Computed values

gas-phase reaction NbO(NMe2)3 → NbO(NMe2)2 + NMe2
functional: a collision-limit estimate on ωB97M(2)//PBE0-D3(BJ)
remark: not checked against measurements
log10 of an upper bound on the high-pressure rate constant in s⁻¹ (200 °C): -19.0
log10 of an upper bound on the high-pressure rate constant in s⁻¹ (300 °C): -12.3
log10 of an upper bound on the high-pressure rate constant in s⁻¹ (400 °C): -7.5

gas-phase reaction V(NtBu)I3 → V(NtBu)I2 + I
functional: a collision-limit estimate on r2SCAN-D4//PBE0-D3(BJ)
remark: not checked against measurements
log10 of an upper bound on the high-pressure rate constant in s⁻¹ (200 °C): -7.8
log10 of an upper bound on the high-pressure rate constant in s⁻¹ (300 °C): -3.3
log10 of an upper bound on the high-pressure rate constant in s⁻¹ (400 °C): -0.1

the gas-phase reaction WCl5(NMe2) → WCl5 + NMe2
functional: a collision-limit estimate on ωB97M-V//PBE0-D3(BJ)
remark: not checked against measurements; unsure, as CCSD(T) disagrees; spin-orbit coupling is treated only roughly
log10 of an upper bound on the high-pressure rate constant in s⁻¹ (200 °C): -0.6
log10 of an upper bound on the high-pressure rate constant in s⁻¹ (300 °C): 2.8
log10 of an upper bound on the high-pressure rate constant in s⁻¹ (400 °C): 5.2

gas-phase reaction WCl2 → WCl + Cl
functional: a collision-limit estimate on PBE0-D3(BJ)
remark: not checked against measurements; a ground state's spin is unsure
log10 of an upper bound on the high-pressure rate constant in s⁻¹ (200 °C): -32.3
log10 of an upper bound on the high-pressure rate constant in s⁻¹ (300 °C): -23.9
log10 of an upper bound on the high-pressure rate constant in s⁻¹ (400 °C): -18.0

gas-phase reaction SiF3(OH) → SiF3 + OH
functional: a collision-limit estimate on CCSD(T)//PBE0-D3(BJ)
remark: not checked against measurements
log10 of an upper bound on the high-pressure rate constant in s⁻¹ (200 °C): -46.5
log10 of an upper bound on the high-pressure rate constant in s⁻¹ (300 °C): -35.3
log10 of an upper bound on the high-pressure rate constant in s⁻¹ (400 °C): -27.4

gas-phase reaction ZnMeEt → ZnMe + Et
functional: a collision-limit estimate on r2SCAN-D4//PBE0-D3(BJ)
remark: not checked against measurements
log10 of an upper bound on the high-pressure rate constant in s⁻¹ (200 °C): -10.0
log10 of an upper bound on the high-pressure rate constant in s⁻¹ (300 °C): -5.0
log10 of an upper bound on the high-pressure rate constant in s⁻¹ (400 °C): -1.5

gas-phase reaction Cr(C6H6)(CO)3 → Cr(C6H6)(CO)2 + CO
functional: a collision-limit estimate on ωB97M(2)//PBE0-D3(BJ)
remark: not checked against measurements; a ground state's spin is unsure
log10 of an upper bound on the high-pressure rate constant in s⁻¹ (200 °C): -9.2
log10 of an upper bound on the high-pressure rate constant in s⁻¹ (300 °C): -4.2
log10 of an upper bound on the high-pressure rate constant in s⁻¹ (400 °C): -0.8

gas-phase reaction AlHCl2 → AlCl2 + H
functional: a collision-limit estimate on r2SCAN-D4//PBE0-D3(BJ)
remark: not checked against measurements
log10 of an upper bound on the high-pressure rate constant in s⁻¹ (200 °C): -20.2
log10 of an upper bound on the high-pressure rate constant in s⁻¹ (300 °C): -13.8
log10 of an upper bound on the high-pressure rate constant in s⁻¹ (400 °C): -9.3

gas-phase reaction GeMe3(NSi2H6) → GeMe3 + NSi2H6, NSi2H6: disilylamido
functional: a collision-limit estimate on r2SCAN-D4//PBE0-D3(BJ)
remark: not checked against measurements
log10 of an upper bound on the high-pressure rate constant in s⁻¹ (200 °C): -21.8
log10 of an upper bound on the high-pressure rate constant in s⁻¹ (300 °C): -14.6
log10 of an upper bound on the high-pressure rate constant in s⁻¹ (400 °C): -9.5

the gas-phase reaction RhCp(chd) → Rh(chd) + Cp, chd: 1,3-cyclohexadiene
functional: a collision-limit estimate on PBE0-D3(BJ)
remark: not checked against measurements; a structure keeps a stray imaginary mode
log10 of an upper bound on the high-pressure rate constant in s⁻¹ (200 °C): -27.5
log10 of an upper bound on the high-pressure rate constant in s⁻¹ (300 °C): -19.0
log10 of an upper bound on the high-pressure rate constant in s⁻¹ (400 °C): -13.1

the gas-phase reaction InH2(OH) → InH2 + OH
functional: a collision-limit estimate on ωB97M(2)//PBE0-D3(BJ)
remark: not checked against measurements
log10 of an upper bound on the high-pressure rate constant in s⁻¹ (200 °C): -26.0
log10 of an upper bound on the high-pressure rate constant in s⁻¹ (300 °C): -18.5
log10 of an upper bound on the high-pressure rate constant in s⁻¹ (400 °C): -13.2

gas-phase reaction Al(hmds)3 → Al(hmds)2 + hmds, hmds: bis(trimethylsilyl)amido
functional: a collision-limit estimate on ωB97M-V//PBE0-D3(BJ)
remark: not checked against measurements
log10 of an upper bound on the high-pressure rate constant in s⁻¹ (200 °C): -29.8
log10 of an upper bound on the high-pressure rate constant in s⁻¹ (300 °C): -20.4
log10 of an upper bound on the high-pressure rate constant in s⁻¹ (400 °C): -13.8

gas-phase reaction FeCpI(CO)2 → FeCp(CO)2 + I
functional: a collision-limit estimate on CCSD(T)//PBE0-D3(BJ)
remark: not checked against measurements; a large T1 diagnostic
log10 of an upper bound on the high-pressure rate constant in s⁻¹ (200 °C): -6.8
log10 of an upper bound on the high-pressure rate constant in s⁻¹ (300 °C): -2.7
log10 of an upper bound on the high-pressure rate constant in s⁻¹ (400 °C): 0.3

the gas-phase reaction Fe(CO)4(N2) → Fe(CO)4 + N2
functional: a collision-limit estimate on r2SCAN-D4//PBE0-D3(BJ)
remark: not checked against measurements; a ground state's spin is unsure
log10 of an upper bound on the high-pressure rate constant in s⁻¹ (200 °C): 10.8
log10 of an upper bound on the high-pressure rate constant in s⁻¹ (300 °C): 12.2
log10 of an upper bound on the high-pressure rate constant in s⁻¹ (400 °C): 13.1

gas-phase reaction [InF3]2 → 2 InF3
functional: a collision-limit estimate on PBE0-D3(BJ)
remark: not checked against measurements
log10 of an upper bound on the high-pressure rate constant in s⁻¹ (200 °C): -2.5
log10 of an upper bound on the high-pressure rate constant in s⁻¹ (300 °C): 1.1
log10 of an upper bound on the high-pressure rate constant in s⁻¹ (400 °C): 3.7

gas-phase reaction SnBr4 → SnBr3 + Br
functional: a collision-limit estimate on r2SCAN-D4//PBE0-D3(BJ)
remark: not checked against measurements
log10 of an upper bound on the high-pressure rate constant in s⁻¹ (200 °C): -13.1
log10 of an upper bound on the high-pressure rate constant in s⁻¹ (300 °C): -7.7
log10 of an upper bound on the high-pressure rate constant in s⁻¹ (400 °C): -4.0